compound, system, method, result
the first transition state in the aqueous oxidation of the Si-H bond of Si(OSiH3)(SiH3)2-H (a cluster model of silicon's native oxide) by H2O2, "3 further explicit waters, etchant at 1 mol/L, multistep oxidation; at this point: Si-O forms and 2 H transfers", B3LYP-D4/C-PCM, silicon–hydrogen separation along the bond to the leaving group 1.493 angstrom; imaginary frequency magnitude 528 cm⁻¹; Si···O distance for the bond being formed 1.926 angstrom; angle between the incoming and leaving groups at the reaction center 86 deg
first transition state in the aqueous cleavage of the Si-H bond of Si(SiH3)(PH2)(OH)-H (a cluster model of silicon with phosphorus) by OH⁻, "3 further explicit waters, etchant at 1 mol/L, associative path; at this point: Si-O forms and H transfer", B3LYP-D4/C-PCM, silicon–hydrogen separation along the bond to the leaving group 1.507 angstrom; imaginary frequency magnitude 131 cm⁻¹; Si···O distance for the bond being formed 2.453 angstrom; angle between the incoming and leaving groups at the reaction center 175 deg
the first intermediate in the aqueous cleavage of the Si-H bond of Si(SiH3)F2-H (a cluster model of silicon) by HF2⁻, "3 further explicit waters, etchant at 1 mol/L, associative path; at this point: adduct", B3LYP-D4/C-PCM, silicon–hydrogen separation along the bond to the leaving group 1.480 angstrom
first transition state in the aqueous cleavage of the Si-H bond of Si(OH)3-H by OH⁻, "3 further explicit waters, etchant at 1 mol/L, associative path; at this point: Si-O forms", B3LYP-D4/C-PCM, silicon–hydrogen separation along the bond to the leaving group 1.469 angstrom; imaginary frequency magnitude 136 cm⁻¹; Si···O distance for the bond being formed 2.504 angstrom; angle between the incoming and leaving groups at the reaction center 76 deg
gaseous SiHMe2Cl, name: chlorodimethylsilane, ωB97X-D3(BJ), distance between the central Si atom and a coordinating H atom 1.482 angstrom; distance between the central Si atom and a coordinating C atom 1.860 angstrom; Si–Cl distance 2.069 angstrom; bond angle ∠(C–Si–C) 112 deg; C–Si–Cl valence angle 108 deg; C–Si–H valence angle 111 deg
transition state for gas-phase ligand exchange between SiHCl3 and SiH2Cl2 to give SiCl4 and SiH3Cl, reaction path with spin multiplicity 1, ωB97X-D3(BJ), incipient Si–H bond distance 1.60 angstrom; Mayer bond order (MBO) of the Si–H bond being formed 0.52
intermediate in the aqueous cleavage of the Si-H bond of SiH(SiH3)2-H (a cluster model of silicon) by F⁻ with NH4⁺, "3 further explicit waters, etchant at 1 mol/L, its parts already together, associative path; at this point: adduct", B3LYP-D4/C-PCM, silicon–hydrogen separation along the bond to the leaving group 1.565 angstrom; new Si–F bond length 1.958 angstrom; angle between the newly formed bond and the leaving-group bond 179 deg
the second transition state in the aqueous cleavage of the Si-H bond of SiH(SiH3)2-H (a cluster model of silicon) by OH⁻, "6 further explicit waters, etchant at 1 mol/L, associative path; at this point: Si-H breaks and H transfer", B3LYP-D4/C-PCM, silicon–hydrogen separation along the bond to the leaving group 2.079 angstrom; imaginary frequency magnitude 757 cm⁻¹
gaseous SiH(NEt2)2⁺, "singlet, cation of: bis(diethylamido)hydridosilicon", ωB97X-D3(BJ), distance between the central Si atom and a coordinating H atom 1.466 angstrom; distance between the central Si atom and a coordinating N atom 1.648 angstrom; H–Si–N valence angle 116 deg; bond angle ∠(N–Si–N) 128 deg
intermediate in the aqueous cleavage of the Si-H bond of Si(GeH3)(OH)2-H (a cluster model of SiGe) by OH⁻, "3 further explicit waters, etchant at 1 mol/L, associative path; at this point: adduct", B3LYP-D4/C-PCM, silicon–hydrogen separation along the bond to the leaving group 1.496 angstrom
"the first transition state in the aqueous cleavage of the Si-H bond of Si(OH)-H on an edge of a ten-atom cage cut from silicon and capped with H, as on a (100) face (a cluster model of silicon) by HF", "3 further explicit waters, etchant at 1 mol/L, associative path; at this point: Si-F forms and 2 H transfers", B3LYP-D4/C-PCM, silicon–hydrogen separation along the bond to the leaving group 1.492 angstrom; imaginary frequency magnitude 368 cm⁻¹; Si···F distance for the bond being formed 1.913 angstrom; angle between the incoming and leaving groups at the reaction center 85 deg
third transition state in the aqueous cleavage of the Si-H bond of Si(OSiH3)(SiH3)(OH)-H (a cluster model of silicon with oxygen) by OH⁻, "3 further explicit waters, etchant at 1 mol/L, associative path; at this point: H transfer", B3LYP-D4/C-PCM, silicon–hydrogen separation along the bond to the leaving group 3.394 angstrom; imaginary frequency magnitude 1031 cm⁻¹
gas-phase oxidative addition of SiH4 to Pt(PF3)3 to form PtH(SiH3)(PF3)3, -, ωB97X-D3(BJ), Si···H distance for the cleaved bond in the product 4.07 angstrom; Mayer bond order of the broken Si-H bond in the product 0.13; Pt-Si distance in the product (new bond) 2.44 angstrom; Pt–Si Mayer bond order in the product (new bond) 0.61; Pt-H distance in the product (new bond) 1.63 angstrom; Pt–H Mayer bond order in the product (new bond) 0.72
"the second transition state in the aqueous cleavage of the Si-H bond of SiH-H on an edge of a ten-atom cage cut from silicon and capped with H, as on a (100) face (a cluster model of silicon) by F⁻", "3 further explicit waters, etchant at 1 mol/L, associative path; at this point: Si-H breaks and H transfer", B3LYP-D4/C-PCM, silicon–hydrogen separation along the bond to the leaving group 2.086 angstrom; imaginary frequency magnitude 289 cm⁻¹
gaseous SiHFCl, name: chlorofluorosilyl radical, ωB97X-D3(BJ), Si–H distance 1.488 angstrom; Si–F distance 1.600 angstrom; Si–Cl distance 2.043 angstrom; Cl–Si–F valence angle 108 deg; Cl–Si–H valence angle 108 deg; F–Si–H valence angle 107 deg
gaseous SiHClI⁻, "singlet, anion of: chloroiodosilyl radical", ωB97X-D3(BJ), Si–H distance 1.524 angstrom; Si–Cl distance 2.196 angstrom; Si–I distance 2.607 angstrom; Cl–Si–H valence angle 94 deg; Cl–Si–I valence angle 99 deg; H–Si–I valence angle 91 deg
second intermediate in the aqueous cleavage of the Si-H bond of SiH(GeH3)F-H (a cluster model of SiGe) by OH⁻, "3 further explicit waters, etchant at 1 mol/L, associative path; at this point: with the bond broken and a new group on the center", B3LYP-D4/C-PCM, silicon–hydrogen separation along the bond to the leaving group 3.462 angstrom; new Si–O bond length 1.622 angstrom; angle between the newly formed bond and the leaving-group bond 35 deg
gaseous SiH3(OPh), -, PBE0-D3(BJ), interatomic distance between the central silicon atom and the hydrogen atom of the ligand 1.485 angstrom; interatomic distance between the central silicon atom and the oxygen atom of the ligand 1.654 angstrom; partial charge on the central Si from IAO population analysis 0.89 e; Bader charge of the central Si atom 2.86 e
"intermediate in the aqueous cleavage of the Si-H bond of SiH-H on an edge of a ten-atom cage cut from silicon and capped with H, as on a (100) face (a cluster model of silicon) by HF", "3 further explicit waters, etchant at 1 mol/L, associative path; at this point: adduct", B3LYP-D4/C-PCM, silicon–hydrogen separation along the bond to the leaving group 1.491 angstrom; new Si–F bond length 1.871 angstrom; angle between the newly formed bond and the leaving-group bond 87 deg
the second transition state in the aqueous cleavage of the Si-H bond of SiH(SiH3)2-H (a cluster model of silicon) by HF2⁻, "1 further explicit water, etchant at 1 mol/L, associative path; at this point: Si-F forms, Si-H breaks and H transfer", B3LYP-D4/C-PCM, silicon–hydrogen separation along the bond to the leaving group 1.592 angstrom; imaginary frequency magnitude 166 cm⁻¹
gas-phase oxidative addition of SiH2Cl2 to RhCl(PF3) to form RhH(SiHCl2)Cl(PF3), -, ωB97X-D3(BJ), Si···H distance for the cleaved bond in the product 2.57 angstrom; Mayer bond order of the broken Si-H bond in the product 0.06; Rh-Si distance in the product (new bond) 2.24 angstrom; Rh–Si Mayer bond order in the product (new bond) 1.07; Rh-H distance in the product (new bond) 1.51 angstrom; Rh–H Mayer bond order in the product (new bond) 0.91
gaseous SiHEt⁺, "doublet, cation of: ethylhydridosilicon", ωB97X-D3(BJ), distance between the central Si atom and a coordinating H atom 1.486 angstrom; distance between the central Si atom and a coordinating C atom 1.815 angstrom; C–Si–H valence angle 118 deg
transition state in the aqueous oxidation of the Si-H bond of SiH(SiH3)2-H (a cluster model of silicon) by HOCl, "3 further explicit waters, etchant at 1 mol/L, one-step oxidation; at this point: Si-O forms, H-O forms, Si-H breaks, O-Cl breaks and 2 H transfers", B3LYP-D4/C-PCM, silicon–hydrogen separation along the bond to the leaving group 1.614 angstrom; imaginary frequency magnitude 714 cm⁻¹; Si···O distance for the bond being formed 2.901 angstrom; angle between the incoming and leaving groups at the reaction center 9 deg
gaseous SiH2Me, name: dihydrido(methyl)silicon, ωB97X-D3(BJ), distance between the central Si atom and a coordinating H atom 1.489 angstrom; Si–C distance 1.878 angstrom; C–Si–H valence angle 111 deg; bond angle ∠(H–Si–H) 109 deg